Calculated properties

Q: What does r2SCAN+D4 give for neutral V_{Zn} (site 3 of 5) in Mg2Zn5O7 (R3m, #160) (42-atom cell, from the pure elements) (remark: doubtful: it includes the strain energy of another functional's geometry)?
A: The formation energy is 6.20 eV.

Task: estimate the rVV10 result for a two-dimensional structure of PbSnSe2Te (R3m, #160) (1 layer).
Answer: avg. NN distance r_NN 2.882 angstrom, thickness excluding van der Waals radii 7.666 angstrom and lattice parameter along the a axis 4.145 angstrom

Q: What does LDA give for the (11-20) surface plane of CdHgSTe (P3m1, #156) (4.3 Å film)?
A: The avg. NN distance r_NN is 2.490 angstrom, the geometric slab thickness excluding atomic radii is 3.040 angstrom and the shortest interatomic distance is 2.421 angstrom.

Q: What does r2SCAN give for the (001) surface plane of LaTiGe2 (Cmcm, #63) (10.4 Å film)?
A: The workfunction is 3.47 eV.

Q: What does PBEsol give for Mo_{Ta} in Li2TaNbO6 (R3, #146) (1 in 4)?
A: The lattice parameter along the a axis is 5.128 angstrom, the c is 13.76 angstrom, the average distance from the impurity site to the 6 nearest atoms is 1.955 angstrom and the atomic volume change ΔΩ/Ω_0 is -0.397 %.

Q: What does r2SCAN give for the (010) surface of SrCaZn4P4 (C2/m) (8.0 Å film)?
A: The electron affinity (EA) is 2.56 eV.

Q: What does optB88-vdW give for ordered Si0.5Ge0.5 (Pm, #6)?
A: The calculated largest spacing between adjacent energy levels near the Fermi level is 0.361 eV and the calculated energy gap between occupied and unoccupied states is 0.361 eV.
As measured, Si0.5Ge0.5 (alloy, amorphous) has an optical gap of 1.45 eV (film, hydrogenated a-Si,Ge:H, about 50 at.% Ge, glow discharge, Tauc plot).

Task: estimate the PBE+D3(BJ) result for a sheet of 3R-WS2 (R3m) (5 layers) (remark: doubtful).
Answer: electron affinity (EA) 3.87 eV

Q: What does LDA give for ScNbO4 (Pc, #7)?
A: The average electron effective mass is 1.62 m_0.

Task: estimate the rVV10 result for a two-dimensional structure of Sn2GeZnO4 (Pm, #6) (2 layers) (remark: doubtful).
Answer: IP 4.30 eV

Task: estimate the LDA result for S_{I} (next to 6 Na) in ordered K0.25Na0.75I (Pm-3m, #221) (1 in 16).
Answer: total spin moment per cell 0.996 μB and largest atomic spin magnetic moment 0.326 μB

Q: What does r2SCAN give for the (10-10) surface plane of wurtzite InN (15.5 Å film)?
A: The electron affinity (EA) is 4.93 eV.
In the lab, InN (P63mc) shows an electron affinity of 5.8 eV (approximate value).

Q: What does MACE-MPA-0+D3(BJ) (machine-learned potential) give for InGa5Al2P6Sb2 (Pm, #6)?
A: The heat of formation is -0.28 eV atom⁻¹.

Task: estimate the LDA result for Cd6SeTe5 (Cm).
Answer: average volume per atom 32.5 A^3/atom

Task: estimate the r2SCAN result for W3AlMo2N6 (Cm).
Answer: D(E) averaged from about 0.4 eV below to about 0.4 eV above E_F 0.304 states/eV per atom

Q: What does GLLB-SC give for PbSnSTe (R3m, #160)?
A: The hole effective mass (harmonic mean over directions) is 0.161 m_0.